Li2CdSiO4 (Pnma, #62)
functional: r2SCAN meta-GGA
per-axis rms displacement of Li atoms from equilibrium at 298 K: 0.104 Å
per-axis rms displacement of Cd atoms from equilibrium at 298 K: 0.095 Å
per-axis rms displacement of Si atoms from equilibrium at 298 K: 0.070 Å
per-axis rms displacement of O atoms from equilibrium at 298 K: 0.089 Å

Y2(CN2)3 (yttrium cyanamide) (C2/m, #12)
functional: r2SCAN meta-GGA
Froehlich coupling parameter of the electron polaron: 2.92
electron polaron binding energy: 171 meV
hole Fröhlich parameter αh: 3.91
hole-polaron binding energy Eb: 234 meV
effective longitudinal optical phonon frequency: 59 meV

CdSeO4·H2O (P21/c, #14), mobile electrons
functional: r²SCAN + spin-orbit coupling
thermoelectric power at 600 K and a carrier density of 1e+18 cm⁻³: -477 μV/K
thermoelectric power at 600 K and a carrier density of 1e+19 cm⁻³: -282 μV/K
thermoelectric power at 600 K and a carrier density of 1e+20 cm⁻³: -113 μV/K

Ba2Gd2Si4O13 (C2/c, #15), temperature: 300 K
functional: r2SCAN meta-GGA
lattice component of thermal conductivity (κl): 2.5 W m⁻¹ K⁻¹
isotopically pure lattice thermal conductivity: 2.6 W m⁻¹ K⁻¹
lattice thermal conductivity including grain-boundary scattering (100 nm grains): 1.9 W m⁻¹ K⁻¹
thermal diffusivity of the lattice: 1.2 mm²/s
heat capacity at constant volume (Cv): 2.12 MJ/(m³ K)
anharmonic linewidth/frequency (heat-capacity-weighted, %): 1.6